At the HSE level, N on the O site (N_O) in wurtzite ZnO (net magnetization 2 μB (q = +3), 1 μB (q = +2)) (remark: one charge is never the lowest (negative U)) shows a configuration coordinate displacement ΔQ for the +3/+2 transition of 3.57 amu^½ Å and a largest atom displacement on changing charge state, +3/+2 of 0.21 Å.

According to ωB97M-V//r2SCAN+rVV10, the reaction O-[C4H12NSi]* + MoCp2H2 → O-MoH(C5H5)2* + [C4H12NSi]H (MoCp2H2 = bis(cyclopentadienyl)dihydridomolybdenum) at a full inhibitor layer of bis(dimethylamino)dimethylsilane (bound by SiMe2(NMe2)2 + H* → SiC4H12N* + C2H7N; 1.8 per nm²) on a-Al2O3 with a surface OH coverage of 7.2 per nm² (lateral cell area: 1.11 nm²) (remark: not checked against measurements; one patch of a glass that a learned potential made; the slab has a lower form) has a ΔEr for forming the adsorbed products from the non-interacting reactants of 1.40 eV.

At the detailed balance with unit sticking on r2SCAN+rVV10//rev-vdW-DF2 level, Mo(321) with adsorbed BF3 (remark: the same calculation in rev-vdW-DF2 missed its lab check on binding energies) shows a log10 of the desorption rate constant in s⁻¹ at 200 °C of 5.3, a log10 of the desorption rate constant in s⁻¹ at 300 °C of 7.1 and a log10 of the desorption rate constant in s⁻¹ at 400 °C of 8.3.

At the r²SCAN level, an O atom (bonded to 1 In, 2 Ga and 1 Zn; 2.74 Å from the defect) at an O vacancy (charge 0; the missing O was bonded to 1 In, 1 Ga and 2 Zn; nearest metals Ga at 1.6 Å, Zn at 1.9 Å, Zn at 2.5 Å, In at 2.5 Å and Ga at 3.5 Å) in a-InGaZnO4 obtained at a quenching rate of 3 K ps⁻¹ (remark: such values missed their lab check; a learned potential made the glass) shows a nuclear quadrupole coupling constant C_Q of ¹⁷O of -3.68 MHz and an EFG tensor asymmetry of 0.56.